Calculated properties

| Compound | Case | Theory | Remark | Result |
|---|---|---|---|---|
| gaseous Rh(CH2CHCHCH2)Cp | 10 Pa diluted in 100 Pa N2 | unimolecular rate theory on ωB97M(2)//PBE0-D3(BJ) | the same calculation in ωB97M-V missed its lab check on main-group rates; the fastest channel needs a change of spin, so may be far slower | log10 of the upper limit to the total single-step unimolecular decomposition rate in s⁻¹ at 100 °C -30.9; log10 of the upper limit to the total single-step unimolecular decomposition rate in s⁻¹ at 200 °C -20.0; log10 of the upper limit to the total single-step unimolecular decomposition rate in s⁻¹ at 300 °C -13.0; log10 of the upper limit to the total single-step unimolecular decomposition rate in s⁻¹ at 400 °C -8.1; temperature at which the upper bound on the total single-step unimolecular decomposition rate constant reaches 0.01 s⁻¹ 585 °C |
| gaseous MoH2Cp2 | 10 Pa diluted in 100 Pa N2 | unimolecular rate theory on ωB97M-V//PBE0-D3(BJ) | this method missed its lab check on main-group rates; the fastest channel needs a change of spin, so may be far slower; spin-contaminated | log10 of the upper limit to the total single-step unimolecular decomposition rate in s⁻¹ at 100 °C -5.7; log10 of the upper limit to the total single-step unimolecular decomposition rate in s⁻¹ at 200 °C -1.3; log10 of the upper limit to the total single-step unimolecular decomposition rate in s⁻¹ at 300 °C 1.6; log10 of the upper limit to the total single-step unimolecular decomposition rate in s⁻¹ at 400 °C 3.7; temperature at which the upper bound on the total single-step unimolecular decomposition rate constant reaches 0.01 s⁻¹ 180 °C |
| gaseous AlBr3 | 10 Pa diluted in 100 Pa N2 | unimolecular rate theory on CCSD(T)//PBE0-D3(BJ) | the same calculation in ωB97M-V missed its lab check on main-group rates | log10 of the upper limit to the total single-step unimolecular decomposition rate in s⁻¹ at 100 °C -42.6; log10 of the upper limit to the total single-step unimolecular decomposition rate in s⁻¹ at 200 °C -30.9; log10 of the upper limit to the total single-step unimolecular decomposition rate in s⁻¹ at 300 °C -23.4; log10 of the upper limit to the total single-step unimolecular decomposition rate in s⁻¹ at 400 °C -18.1 |
| gaseous Mo(acac)3 | 10 Pa in 100 Pa of N2, acac: acetylacetonate | unimolecular rate theory on ωB97M-V//PBE0-D3(BJ) | this method missed its lab check on main-group rates | log10 of the upper limit to the total single-step unimolecular decomposition rate in s⁻¹ at 100 °C -24.0; log10 of the upper limit to the total single-step unimolecular decomposition rate in s⁻¹ at 200 °C -15.9; log10 of the upper limit to the total single-step unimolecular decomposition rate in s⁻¹ at 300 °C -10.6; log10 of the upper limit to the total single-step unimolecular decomposition rate in s⁻¹ at 400 °C -6.9; temperature at which the upper bound on the total single-step unimolecular decomposition rate constant reaches 0.01 s⁻¹ 590 °C |
| gaseous WOBr | 10 Pa in 100 Pa of N2 | unimolecular rate theory on r²SCAN-D4//PBE0-D3(BJ) | the same calculation in ωB97M-V missed its lab check on main-group rates; spin-orbit coupling is treated only roughly; a ground state's spin is unsure | log10 of the upper limit to the total single-step unimolecular decomposition rate in s⁻¹ at 100 °C -49.0; log10 of the upper limit to the total single-step unimolecular decomposition rate in s⁻¹ at 200 °C -36.7; log10 of the upper limit to the total single-step unimolecular decomposition rate in s⁻¹ at 300 °C -28.6; log10 of the upper limit to the total single-step unimolecular decomposition rate in s⁻¹ at 400 °C -23.0 |
| gaseous NO | 10 Pa in 100 Pa of N2 | unimolecular rate theory on PBE0-D3(BJ) | the same calculation in ωB97M-V missed its lab check on main-group rates | log10 of the upper limit to the total single-step unimolecular decomposition rate in s⁻¹ at 100 °C -81.0; log10 of the upper limit to the total single-step unimolecular decomposition rate in s⁻¹ at 200 °C -62.4; log10 of the upper limit to the total single-step unimolecular decomposition rate in s⁻¹ at 300 °C -50.4; log10 of the upper limit to the total single-step unimolecular decomposition rate in s⁻¹ at 400 °C -41.9 |
| gaseous CH2CCO | 10 Pa diluted in 100 Pa N2 | unimolecular rate theory on ωB97M(2)//PBE0-D3(BJ) | the same calculation in ωB97M-V missed its lab check on main-group rates; faster routes may be missing | log10 of the upper limit to the total single-step unimolecular decomposition rate in s⁻¹ at 100 °C -9.7; log10 of the upper limit to the total single-step unimolecular decomposition rate in s⁻¹ at 200 °C -5.1; log10 of the upper limit to the total single-step unimolecular decomposition rate in s⁻¹ at 300 °C -2.2; log10 of the upper limit to the total single-step unimolecular decomposition rate in s⁻¹ at 400 °C -0.2; temperature at which the upper bound on the total single-step unimolecular decomposition rate constant reaches 0.01 s⁻¹ 310 °C |
| gaseous PtF6 | 10 Pa diluted in 100 Pa N2 | unimolecular rate theory on r²SCAN-D4//PBE0-D3(BJ) | the same calculation in ωB97M-V missed its lab check on main-group rates; spin-orbit coupling is treated only roughly | log10 of the upper limit to the total single-step unimolecular decomposition rate in s⁻¹ at 100 °C -19.2; log10 of the upper limit to the total single-step unimolecular decomposition rate in s⁻¹ at 200 °C -11.3; log10 of the upper limit to the total single-step unimolecular decomposition rate in s⁻¹ at 300 °C -6.4; log10 of the upper limit to the total single-step unimolecular decomposition rate in s⁻¹ at 400 °C -3.2; temperature at which the upper bound on the total single-step unimolecular decomposition rate constant reaches 0.01 s⁻¹ 450 °C |
| gaseous ZrCp2Cl2 | 10 Pa in 100 Pa of N2 | unimolecular rate theory on PBE0-D3(BJ) | the same calculation in ωB97M-V missed its lab check on main-group rates | log10 of the upper limit to the total single-step unimolecular decomposition rate in s⁻¹ at 100 °C -29.2; log10 of the upper limit to the total single-step unimolecular decomposition rate in s⁻¹ at 200 °C -18.7; log10 of the upper limit to the total single-step unimolecular decomposition rate in s⁻¹ at 300 °C -11.8; log10 of the upper limit to the total single-step unimolecular decomposition rate in s⁻¹ at 400 °C -7.0; temperature at which the upper bound on the total single-step unimolecular decomposition rate constant reaches 0.01 s⁻¹ 550 °C |
| gaseous Al(CH2CHCH2)(CH3)2 | 10 Pa in 100 Pa of N2 | unimolecular rate theory on ωB97M(2)//PBE0-D3(BJ) | the same calculation in ωB97M-V missed its lab check on main-group rates | log10 of the upper limit to the total single-step unimolecular decomposition rate in s⁻¹ at 100 °C -13.8; log10 of the upper limit to the total single-step unimolecular decomposition rate in s⁻¹ at 200 °C -8.1; log10 of the upper limit to the total single-step unimolecular decomposition rate in s⁻¹ at 300 °C -4.4; log10 of the upper limit to the total single-step unimolecular decomposition rate in s⁻¹ at 400 °C -1.7; temperature at which the upper bound on the total single-step unimolecular decomposition rate constant reaches 0.01 s⁻¹ 390 °C |
| gaseous cyclo[CH(SiCl3)CHCHCHCH] | 10 Pa diluted in 100 Pa N2 | unimolecular rate theory on r²SCAN-D4//PBE0-D3(BJ) | the same calculation in ωB97M-V missed its lab check on main-group rates; faster routes may be missing | log10 of the upper limit to the total single-step unimolecular decomposition rate in s⁻¹ at 100 °C -19.9; log10 of the upper limit to the total single-step unimolecular decomposition rate in s⁻¹ at 200 °C -11.5; log10 of the upper limit to the total single-step unimolecular decomposition rate in s⁻¹ at 300 °C -6.0; log10 of the upper limit to the total single-step unimolecular decomposition rate in s⁻¹ at 400 °C -2.2; temperature at which the upper bound on the total single-step unimolecular decomposition rate constant reaches 0.01 s⁻¹ 405 °C |
| gaseous Ir(EtCp)(cod) | 10 Pa in 100 Pa of N2, cod: 1,5-cyclooctadiene | unimolecular rate theory on r²SCAN-D4//PBE0-D3(BJ) | the same calculation in ωB97M-V missed its lab check on main-group rates; faster routes may be missing | log10 of the upper limit to the total single-step unimolecular decomposition rate in s⁻¹ at 100 °C -22.2; log10 of the upper limit to the total single-step unimolecular decomposition rate in s⁻¹ at 200 °C -13.5; log10 of the upper limit to the total single-step unimolecular decomposition rate in s⁻¹ at 300 °C -7.7; log10 of the upper limit to the total single-step unimolecular decomposition rate in s⁻¹ at 400 °C -3.7; temperature at which the upper bound on the total single-step unimolecular decomposition rate constant reaches 0.01 s⁻¹ 450 °C |
| gaseous O2 | 10 Pa diluted in 100 Pa N2 | unimolecular rate theory on ωB97M-V//PBE0-D3(BJ) | this method missed its lab check on main-group rates; unsure, as CCSD(T) disagrees | log10 of the upper limit to the total single-step unimolecular decomposition rate in s⁻¹ at 100 °C -63.1; log10 of the upper limit to the total single-step unimolecular decomposition rate in s⁻¹ at 200 °C -48.3; log10 of the upper limit to the total single-step unimolecular decomposition rate in s⁻¹ at 300 °C -38.7; log10 of the upper limit to the total single-step unimolecular decomposition rate in s⁻¹ at 400 °C -32.0 |
| gaseous CH3NCO | 10 Pa diluted in 100 Pa N2 | unimolecular rate theory on ωB97M-V//PBE0-D3(BJ) | this method missed its lab check on main-group rates; faster routes may be missing; the fastest channel needs a change of spin, so may be far slower | log10 of the upper limit to the total single-step unimolecular decomposition rate in s⁻¹ at 100 °C -26.6; log10 of the upper limit to the total single-step unimolecular decomposition rate in s⁻¹ at 200 °C -17.8; log10 of the upper limit to the total single-step unimolecular decomposition rate in s⁻¹ at 300 °C -12.1; log10 of the upper limit to the total single-step unimolecular decomposition rate in s⁻¹ at 400 °C -8.3; temperature at which the upper bound on the total single-step unimolecular decomposition rate constant reaches 0.01 s⁻¹ 675 °C |
| gaseous IrCp(CO)2 | 10 Pa diluted in 100 Pa N2 | unimolecular rate theory on r²SCAN-D4//PBE0-D3(BJ) | the same calculation in ωB97M-V missed its lab check on main-group rates; the fastest channel needs a change of spin, so may be far slower; a ground state's spin is unsure | log10 of the upper limit to the total single-step unimolecular decomposition rate in s⁻¹ at 100 °C -23.2; log10 of the upper limit to the total single-step unimolecular decomposition rate in s⁻¹ at 200 °C -14.4; log10 of the upper limit to the total single-step unimolecular decomposition rate in s⁻¹ at 300 °C -8.6; log10 of the upper limit to the total single-step unimolecular decomposition rate in s⁻¹ at 400 °C -4.6; temperature at which the upper bound on the total single-step unimolecular decomposition rate constant reaches 0.01 s⁻¹ 485 °C |
| gaseous iPr-dad | 10 Pa in 100 Pa of N2, iPr-dad: 1,4-diisopropyl-1,4-diazabutadiene | unimolecular rate theory on ωB97M(2)//PBE0-D3(BJ) | the same calculation in ωB97M-V missed its lab check on main-group rates; faster routes may be missing | log10 of the upper limit to the total single-step unimolecular decomposition rate in s⁻¹ at 100 °C -23.0; log10 of the upper limit to the total single-step unimolecular decomposition rate in s⁻¹ at 200 °C -14.0; log10 of the upper limit to the total single-step unimolecular decomposition rate in s⁻¹ at 300 °C -8.0; log10 of the upper limit to the total single-step unimolecular decomposition rate in s⁻¹ at 400 °C -3.8; temperature at which the upper bound on the total single-step unimolecular decomposition rate constant reaches 0.01 s⁻¹ 455 °C |